crystal, symmetry, system, functional, remark, result
GeSe2 glass, -, "one HF molecule, diffusion bottleneck in a single cell, its center 2.47 Å from the closest atom of the guest-free glass, closest contact d(H–Se) = 2.36 Å", transition-state theory on r2SCAN+rVV10, "not checked against measurements; a learned potential made the glass; what the saddle joins is unconfirmed; the top is approximate, as no saddle converged; uncertain by an order of magnitude or more; a real film may be far more permeable", "log10(P in mol/m/s/Pa) for the given cell, dilute-gas regime, 200 °C -14.3; log10(P in mol/m/s/Pa) for the given cell, dilute-gas regime, 400 °C -14.3"
α-cristobalite SiO2(101) with 4.9 single silanols per nm², -, "band of the umbrella of CH3 bonded to Al (4 modes per cell) at the reacting site after the step O-SiMe3* + Al2Me6 → O-Al2Me5* + SiMe4 (earlier: SiMe3(NMe2) binds at O-H and loses NMe2 as HNMe2), 1.6 nm² cell", DFT-PBEsol, such values missed their lab check in r2SCAN+rVV10; the product may have lower forms, intensity-weighted average harmonic wavenumber 1143 cm^-1
uncovered (110) face of tungsten, -, "band of the Hf-Cl stretch of Cl bonded to Hf and W (one mode per cell) at the reacting site after the step HfCl4 → HfCl3* + Cl*, slab model with a cell area of 1.1 nm²", DFT-PBEsol, not checked against measurements; the product may have lower forms, IR band intensity per simulation cell (electric field along the surface normal) 2.1 km/mol
HCHO(ads) → HCO(ads) + H(ads) on chd-precovered (1.9 nm⁻²) Ru(0001), -, "1.59 nm² cell, chd: 1,3-cyclohexadiene", rev-vdW-DF2, this method missed its lab check on clean surfaces' barriers; an adsorbed state may be short-lived, "reverse barrier height, Eb,rev, from products at infinite separation on the surface 0.42 eV"
one Re atom on free-standing monolayer InSe with one Se vacancy in the upper face, -, at its deepest site, r2SCAN+rVV10, -, "vertical displacement from the sheet midplane, upward positive 0.01 Å; Bader charge of Re -0.48 e; m_Hirshfeld(Re) 0.74 μ_B; net spin moment 1 μ_B; nearest-neighbor Re–In distance 2.63 Å; nearest-neighbor Re–Se distance 2.80 Å"
Si vacancy near the interface of a SiO2 layer on 4H-SiC(11-20), -, "in 4H-SiC, 6.8 Å from interface 1, site coordinated by 4 C", TASK, one site in one model; the same calculation in HSE06 missed its lab check, "effective correlation energy U (negative for negative-U behavior), charge state -2 0.48 eV; effective correlation energy U (negative for negative-U behavior), charge state -3 0.46 eV"
single Ti-for-Ta substitution 0.9 Å deep in the N-terminated ε-TaN(10-11) slab, -, -, RPBE on rescaled rev-vdW-DF2 geometries, the same calculation in rev-vdW-DF2 missed its lab check on pure metals, "substitution energy E_sub (Ti on the Ta site, elemental solid reference states) -0.76 eV; energy of the impurity at this site relative to the same kind of site 3.3 Å deep (negative means more stable here) -0.05 eV"
amorphous Ta2O5, -, "reaction Ta-O + HCl → Ta-Cl + H-O of one molecule with one Ta-O bond, at one 2.01 Å bond picked for a low transition state, with the attacked Ta bonded to 5 O, and the leaving O to 3 Ta at angles of 100° and 141° to the bond", r2SCAN on r2SCAN+rVV10 geometries, "barely checked against measurements; a learned potential made the glass; probably about 0.2 eV too low, to judge by coupled cluster on molecules; the search is unsure in glasses with a metal; the attacked bond doesn't fully break", reaction barrier measured from the free molecule and the empty glass 0.69 eV; E_act with respect to the molecule's most favorable state next to the bond 0.27 eV
ZrSiO4, I41/amd, "N on O's site, charge +2, spin 1/2, about C1 symmetry, nucleus: N with 1 O at 1.40 Å, 1 Si at 1.83 Å and 1 Zr at 2.21 Å, part of the defect and with the most spin", DFT-HSE06, "a lower, rearranged state exists", p contribution to the site's PAW-sphere spin magnetisation 0.548 electrons
uncovered (111) face of rhodium, -, "Ta atom (in Cl4Ta; bonded to 4 Cl, and to 3 Rh of the surface) of the adsorbed product of the step TaCl5 → TaCl4* + Cl*, surface concentration Γ = 1.01 nm⁻²", r2SCAN on r2SCAN+rVV10 geometries, the product may have lower forms, "ground-state QTAIM charge of Ta 2.03 e; Bader charge on Ta in the core-hole state, including the charge of the hole 1.56 e; Bader electrons gained by the adsorbate upon core-hole creation (overestimates the charge transfer) 1.23"
amorphous In-Zn oxide (In:Zn = 5:1), -, "O atom (neighbours Zn at 2.00 Å (which has 4 O), In at 2.11 Å (5 O), In at 2.19 Å (6 O), In at 2.41 Å (5 O); 3.24 Å from the defect) at an O vacancy (charge 0; the missing O was bonded to 3 In; nearest metals In at 1.7 Å, In at 1.8 Å, In at 2.1 Å, In at 3.5 Å and In at 3.8 Å), 1 eV broadening, energy scale calibrated to ZnO's measured peak", r2SCAN with a full core hole, not checked against measurements; a learned potential made the glass; it may ionize in a larger cell, O K-edge absorption intensity at the top of peak 1 of 4 (as a cross section) 0.94 Mb; X-ray absorption cross-section σ at the 2nd of 4 O K-edge peaks 0.72 Mb; O K-edge XANES peak cross-section (peak 3 of 4) 0.64 Mb; photoabsorption cross-section σ at O K-edge peak 4 of 4 0.39 Mb
4H-silicon carbide, -, "Cl–Ga complex (Cl_C–Ga_Si), 4H polytype, charge -1, spin 1/2, on the hexagonal site of C and the hexagonal site of Si, about C1 symmetry, nucleus: Ga with 3 C at 1.93 to 1.94 Å and 1 Cl at 2.32 Å, part of the defect, 3.83 Å from the atom with the most spin", DFT-HSE06, the isotropic part lacks core polarization, principal value of A(⁶⁹Ga) closest to zero -0.32 MHz; gallium-69 hyperfine parameter along the principal axis of second-strongest coupling -0.48 MHz; largest-magnitude principal value of the ⁶⁹Ga hyperfine tensor -0.56 MHz